DFT results

Q: What does PET-OMat-S+D3(BJ) (machine-learned potential) give for trigonal Mo₂S₃Te (P3m1, No. 156) (remark: without LO-TO splitting)?
A: The ω_max(Γ) is 448 cm⁻¹.